DFT results

1. Sr₃CuPtO₆ (strontium copper platinum oxide) in C2/c, No. 15, (0 0 1)-oriented surface, terminated by Sr over O and, on the other side, terminated by O over SrCu: DFT (r2SCAN) mean surface energy 1.31 J/m², filled surface states above valence top 0.22 eV, empty surface states below conduction bottom 0.76 eV, mean tensile surface stress averaged over directions 0.9 N/m